DFT results

1. scandium gallium aluminum oxide Sc₄GaAlO (space group Cmcm, No. 63): r2SCAN cell volume per atom 18.9 Å3/atom
2. nickel copper germanide NiCu₅Ge₂ (space group Pbam, No. 55): r2SCAN R(450 nm) 47 %, R(550 nm) 63 %, R(633 nm) 70 %, R(650 nm) 72 %
3. C₁₄H₉Cl₃N₂OS (space group P1̄, No. 2): r2SCAN+rVV10 m_h* at 14° from [11̄0] 17 m_e, m_h* at 15° from [110] 32 m_e
4. Sc(NO3)3·5H2O (space group P-1): r2SCAN+rVV10 conduction-band effective mass at 22° from [101̄] 44 m_e
5. iron nickel boride Fe₃Ni₃B₂ (space group P2₁, No. 4): r2SCAN magnetisation μ_0M 1.26 T, spin polarisation at the Fermi level -38 %
6. BaCrThN4 (space group P21/m): r2SCAN E_g (r2SCAN, no SOC) 1.95 eV
7. Mg2ZnIn3 (space group Cm): r2SCAN optical dielectric constant (real part, 633 nm) -35, absorptive part ε_2 of the complex permittivity for 633 nm light 27
8. AsOF (space group Pna21): r2SCAN+rVV10 E_form -1.73 eV/atom
9. intermetallic Mg₅Sn₂ (space group Ibam, No. 72): r2SCAN unscreened Drude plasma frequency ħω_p 5.22 eV, minimum unscreened plasma energy over polarizations 4.81 eV, lowest plasmon frequency 12.39 eV, plasmonic figure of merit −ε′/ε″ at 633 nm 0.19, solar absorptance α_s (opaque) 32 %, visible transmittance T_vis at a film thickness of 10 nm 12 %
10. ZrCoGa2 (space group I4mm): r2SCAN Zr 4d PDOS per atom integrated over occupied states 3.1, band center ε_4d − E_F of occupied Zr states -2.41 eV, Co 3d PDOS per atom integrated over occupied states 8.0, band center ε_3d − E_F of occupied Co states -1.59 eV, Ga 4s PDOS per atom integrated over occupied states 1.1, band center ε_4s − E_F of occupied Ga states -6.93 eV
11. Cu₂FeTi₃(PO₄)₆ (space group P1, No. 1): r2SCAN+U E_form -2.49 eV/atom
12. calcium gold fluoride CaAu₂F₁₂ (space group C2, No. 5): r2SCAN+rVV10 nearest-neighbour Au–F distance 1.88 Å, nearest-neighbour Ca–F distance 2.26 Å
13. intermetallic YAg₂Zn₉ (space group R3̄m, No. 166): r2SCAN ε_2 at 0.5 eV excluding the intraband (Drude) term 83, ε_2 at 0.75 eV excluding the intraband (Drude) term 50, ε_2 at 1 eV excluding the intraband (Drude) term 41, ε_2 at 1.25 eV excluding the intraband (Drude) term 41, ε_2 at 1.5 eV excluding the intraband (Drude) term 34, ε_2 at 2 eV excluding the intraband (Drude) term 29
14. K2Zn(NH2)4 (space group P21/c): HSE06 calculated smallest direct band-gap energy E_g,dir 3.73 eV, calculated band gap including spin-orbit coupling 3.73 eV
15. sodium cerium yttrium sulfide Na₂CeYS₄ (space group P2/m, No. 10): r2SCAN m*_DOS (electrons) 0.68 m_e, effective density of states at the conduction band edge at room temperature 1.4e+19 cm⁻³, ΔE to next CB (same spin) 0.03 eV, energy distance to the bottom of the conduction band of opposite spin 0.09 eV, effective hole mass 41 m_e, DOS effective mass m*_DOS (holes) 14 m_e
16. cesium copper titanium fluoride Cs₂Cu₃TiF₁₂ (space group P2₁/c, No. 14): r2SCAN m*_DOS (electrons) 9.4 m_e, effective density of states at the conduction band edge at room temperature 7.3e+20 cm⁻³, ΔE to next CB (same spin) 0.16 eV, effective hole mass 11 m_e, DOS effective mass m*_DOS (holes) 12 m_e, effective valence band density of states (300 K) 1.1e+21 cm⁻³